Simulation summary

Compound, Space group, Case, Method, Remark, Energy of substitution [eV]
Sn6Pd6Ca, "C2/m, no. 12", "In incorporated on the Sn sublattice (site 2 of 3), sublattice concentration 1/12", DFT-PBEsol, -, -0.02
Ga3PtSr, "I4mm, no. 107", "Ag incorporated on the Pt sublattice, sublattice concentration 1/5", rev-vdW-DF2, doubtful: it includes the strain energy of another functional's geometry, 1.45
1T-SnSe2, "P-3m1, no. 164", "Na incorporated on the Sn sublattice, sublattice concentration 1/9", r2SCAN+D3(BJ), -, 1.36
Ti4Co7Ge6, Im-3m, "Re substituting for Ti, 1 in 8", DFT-r2SCAN, -, 2.98